First-principles data

Calculations on In2Al3P5 (I-4m2) (at 3 GPa) with DFT (r2SCAN) yield a min. optical phonon freq. at Γ (imag. as negative) of 58.80 cm^-1.